First-principles data

DFT-r2SCAN predicts that the (100) surface of SrLaNb2O3N3 in Pmc21 has an ionisation energy of 3.4 eV. r²SCAN+rVV10 gives the (001) surface of Ga3N2O2F11 in P-1 an ionisation energy of 8.0 eV. DFT-r2SCAN gives the (010) surface of Ca2GaAlO5 in Ima2 an ionisation energy of 6.1 eV. DFT-r2SCAN predicts that the (116) surface of ZnBe2O3 in I-4m2 has an ionisation energy of 6.5 eV. DFT-r2SCAN predicts that the (010) surface of PdPtP4 in P21/c has an ionisation energy of 5.5 eV. r²SCAN+rVV10 predicts that the (130) surface of orthorhombic Ga2Se3 in Imm2 has an ionisation energy of 6.3 eV. r²SCAN+rVV10 gives the (10-10) surface of LiBa6ScTe4S6 in P-3 an ionisation energy of 3.8 eV. DFT-r2SCAN predicts that the (100) surface of NaBaAgSiTe4 in I-4 has an ionisation energy of 5.3 eV. r²SCAN+rVV10 gives the (100) surface of niobium oxynitride in Pca21 an ionisation energy of 7.2 eV. r²SCAN+U predicts that the (111) surface of molybdenum(III) oxide in Ia-3 has an ionisation energy of 4.6 eV. r²SCAN+rVV10 predicts that the (100) surface of Sr3InAs3 in Pnma has an ionisation energy of 3.2 eV. DFT-r2SCAN predicts that the (121) surface of yttrium orthoaluminate in Pnma has an ionisation energy of 6.7 eV. r²SCAN+rVV10 gives the (0001) surface of InGe2S in P-3m1 an ionisation energy of 5.5 eV. DFT-r2SCAN gives the (01-12) surface of delafossite YCuO2 in R-3m an ionisation energy of 4.6 eV. DFT-r2SCAN gives the (100) surface of ZnInGaGeN4 in I-4 an ionisation energy of 4.5 eV. r²SCAN+rVV10 predicts that the (0001) surface of ScGeSe3 in R-3 has an ionisation energy of 6.4 eV.